Calculated properties

[r²SCAN+rVV10] Cl5 Cu1 Rb3 in Ibam: elastic constant (C44) = 12.5 GPa, elastic constant (C55) = 12.0 GPa, elastic constant (C66) = 9.6 GPa
[r²SCAN+U] pyrochlore Mn2Sc2O7: elastic constant (C11) = 424 GPa, elastic constant (C12) = 126 GPa, elastic constant (C44) = 123 GPa
[r2SCAN] MnNi2Ir in I-4m2: elastic constant (C11) = 300 GPa, elastic constant (C12) = 178 GPa, elastic constant (C13) = 163 GPa, elastic constant (C33) = 317 GPa, elastic constant (C44) = 143 GPa, elastic constant (C66) = 157 GPa
[r2SCAN] CuTi2Se4 in C2/m: elastic constant (C44) = 32.9 GPa, elastic constant (C55) = 29.6 GPa, elastic constant (C66) = 39.3 GPa, elastic constant (C15) = 4.7 GPa, elastic constant (C25) = -3.7 GPa, elastic constant (C35) = -10.6 GPa
[r²SCAN+U] MnAsO4 in Cmmm: elastic constant (C11) = 532 GPa, elastic constant (C12) = 5.2 GPa, elastic constant (C13) = 181 GPa, elastic constant (C22) = 193 GPa, elastic constant (C23) = 77.1 GPa, elastic constant (C33) = 528 GPa
[r2SCAN] Fe2CoNi3 in Cmmm: elastic constant (C11) = 252 GPa, elastic constant (C12) = 184 GPa, elastic constant (C13) = 161 GPa, elastic constant (C22) = 254 GPa, elastic constant (C23) = 154 GPa, elastic constant (C33) = 316 GPa
[r2SCAN] Co3 Cs2 S4 in Ibam: elastic constant (C44) = 20.1 GPa, elastic constant (C55) = 19.6 GPa, elastic constant (C66) = 25.2 GPa
[r2SCAN] Ca2 Ir2 Si1 in C2/c: elastic constant (C11) = 194 GPa, elastic constant (C12) = 87.4 GPa, elastic constant (C13) = 99.0 GPa, elastic constant (C22) = 125 GPa, elastic constant (C23) = 66.4 GPa, elastic constant (C33) = 173 GPa
[r²SCAN+U] monoclinic bismuth manganite in C2/c: elastic constant (C11) = 195 GPa, elastic constant (C12) = 58.9 GPa, elastic constant (C13) = 82.2 GPa, elastic constant (C22) = 160 GPa, elastic constant (C23) = 52.9 GPa, elastic constant (C33) = 233 GPa
[r²SCAN+rVV10] MnV2S6 in C2/m: elastic constant (C46) = 23.7 GPa
[r²SCAN+rVV10] As3 In4 P1 in Pmm2: elastic constant (C11) = 109 GPa, elastic constant (C12) = 28.7 GPa, elastic constant (C13) = 49.8 GPa, elastic constant (C22) = 109 GPa, elastic constant (C23) = 49.9 GPa, elastic constant (C33) = 88.2 GPa
[r2SCAN] Al3 Ba2 Ir2 in C2/m: elastic constant (C46) = 5.7 GPa
[r²SCAN+rVV10] AgOCN in P21/m: elastic constant (C46) = 4.8 GPa
[r2SCAN] Al3 Cu1 Ge2 Sc2 Y1 in Amm2: elastic constant (C44) = 46.9 GPa, elastic constant (C55) = 84.9 GPa, elastic constant (C66) = 82.2 GPa
[r2SCAN] Ba1 O8 Si2 Te1 in C2/m: elastic constant (C46) = -15.2 GPa
[r2SCAN] Ta2NbMo in P4/mmm: elastic constant (C11) = 264 GPa, elastic constant (C12) = 204 GPa, elastic constant (C13) = 167 GPa, elastic constant (C33) = 298 GPa, elastic constant (C44) = 33.7 GPa, elastic constant (C66) = 70.0 GPa
[r2SCAN] Al1 Cu3 Ga4 La2 in P-4m2: elastic constant (C11) = 169 GPa, elastic constant (C12) = 31.4 GPa, elastic constant (C13) = 71.1 GPa, elastic constant (C33) = 136 GPa, elastic constant (C44) = 63.6 GPa, elastic constant (C66) = 41.5 GPa
[r²SCAN+rVV10] La3 N1 Te3 in C2/m (remark: elastically unstable): elastic constant (C46) = -10.5 GPa
[r2SCAN] Ca2 Pd1 Pt1 Zn1 in Imm2: elastic constant (C11) = 136 GPa, elastic constant (C12) = 45.8 GPa, elastic constant (C13) = 75.2 GPa, elastic constant (C22) = 109 GPa, elastic constant (C23) = 40.0 GPa, elastic constant (C33) = 149 GPa
[r2SCAN] Gd3 O24 Y13 in C2: elastic constant (C11) = 238 GPa, elastic constant (C12) = 111 GPa, elastic constant (C13) = 92.4 GPa, elastic constant (C22) = 219 GPa, elastic constant (C23) = 112 GPa, elastic constant (C33) = 239 GPa
[r²SCAN+U] F6 In2 Mn1 in P-1: elastic constant (C11) = 58.5 GPa, elastic constant (C12) = 48.5 GPa, elastic constant (C13) = 43.9 GPa, elastic constant (C22) = 116 GPa, elastic constant (C23) = 52.7 GPa, elastic constant (C33) = 129 GPa
[r²SCAN+rVV10] C4H6N2O6 in P-1: elastic constant (C45) = -0.1 GPa, elastic constant (C46) = 1.7 GPa, elastic constant (C56) = -5.0 GPa
[r2SCAN] Fe2 Ge2 Mn1 in Pmma: elastic constant (C11) = 213 GPa, elastic constant (C12) = 39.7 GPa, elastic constant (C13) = 71.3 GPa, elastic constant (C22) = 217 GPa, elastic constant (C23) = 63.2 GPa, elastic constant (C33) = 223 GPa
[r2SCAN] Mo1 Pd3 Pt4 in I4/mmm: elastic constant (C11) = 325 GPa, elastic constant (C12) = 200 GPa, elastic constant (C13) = 197 GPa, elastic constant (C33) = 311 GPa, elastic constant (C44) = 99.9 GPa, elastic constant (C66) = 127 GPa